First-principles data

orthorhombic CuPtSbS₂ (space group Cmc2₁)
functional: DFT (r2SCAN)
real permittivity ε′ at 633 nm: 7.0
imaginary dielectric function ε2(633 nm): 14

K3BiNp2Se6 (space group C2/m)
functional: r2SCAN+rVV10
magnetic moment per atom: 0.00 Bohr magnetons per atom

monoclinic Rb₂Mn(SeO₄)₂·6H₂O (space group P2₁/c)
functional: r2SCAN+U
density-of-states mass of conduction electrons: 0.40 m0
300 K effective density of conduction-band states NC: 6.4e+18 cm⁻³
energy difference from the first conduction band to the next with the same spin: 0.58 eV
ΔE from CBM to opposite-spin CBM: 0.06 eV
mh* (DOS): 11 m0
300 K effective density of valence-band states NV: 8.7e+20 cm⁻³

trigonal LaAu₂ZnAl₂ (space group P3̄m1)
functional: DFT (r2SCAN)
bare plasma frequency ωpl: 5.09 eV
Fermi velocity vF (rms): 6.18 ×10⁵ m/s
ρ·λ: 12.7 ×10⁻¹⁶ Ω m²
smallest intraband plasma frequency: 3.60 eV
max. plasma freq.: 5.68 eV
figure of merit ρλ along the optimal transport axis: 10.7 ×10⁻¹⁶ Ω m²